Computed values

Q: What does DD-PBE0 on HSE06 geometries give for a pair made of F incorporated on the O sublattice and C incorporated on the O sublattice in corundum (Al<sub>2</sub>O<sub>3</sub>) (charge +1, spin 1, about C1 symmetry, nucleus: Al with 5 O at 1.85 to 1.99 Å and 1 C at 1.97 Å, 1.97 Å from the atom with the most spin) (remark: the ground state is unsure)?
A: The quadrupole coupling eQVzz/h of ²⁷Al is -7.77 MHz and the net spin on the atom (in its Voronoi cell) is 0.040 electrons.